DFT results

clean m-HfO₂(-111), surface Hf atom (bonded to 6 O, and to Cl of the adsorbate; 1.4 Å below the adsorbate-free surface's top heavy atom) beside intact adsorbed SiMe3Cl, coverage 0.76 per nm²; PBEsol ΔSCF on r2SCAN+rVV10 geometries (remark: its lab check passed, but had no case like this; its calibration, in a metal, may not carry over; at best metastable, as a reacted form is lower; less sure for a transition metal in a compound); binding energy E_b of the hafnium 4f7/2 level with respect to the vacuum level of the surface without adsorbates (calibrated to one measured line): 21.40 eV